Simulation summary

At the DFT-PBEsol level, B19 IrW shows a total magnetic moment per atom of 0.00 μB/atom.

According to DFT-r2SCAN, Pd12TaY3 (P4/mmm) has a total magnetic moment per atom of 0.00 μB/atom.

According to DFT-HSE06, AsIO5 (C2/c) has a total magnetic moment per atom of 0.00 μB/atom.

At the DFT-r2SCAN level, Ba3OTe2 (P4/nmm) shows a total magnetic moment per atom of 0.00 μB/atom.

At the HSEsol level, Ga4Sb2SnTe (I-4) shows a total magnetic moment per atom of 0.00 μB/atom.

At the r²SCAN+rVV10 level, CaZn2F6 (P-31m) shows a total magnetic moment per atom of 0.00 μB/atom.

According to r²SCAN+rVV10, MoSTe (P-3m1) has a total magnetic moment per atom of 0.00 μB/atom.

According to r²SCAN+rVV10, Hg3SbI3 (Pm) has a total magnetic moment per atom of 0.00 μB/atom.

According to r²SCAN+rVV10, As8S3 (R-3m) has a total magnetic moment per atom of 0.00 μB/atom.

According to PBE0, BBa3O12P3 (Ibca) has a total magnetic moment per atom of 0.00 μB/atom.

At the DFT-r2SCAN level, PdScSn (P-62m) shows a total magnetic moment per atom of 0.00 μB/atom.

According to DFT-r2SCAN, BeHfTe (Cmcm) has a total magnetic moment per atom of 0.00 μB/atom.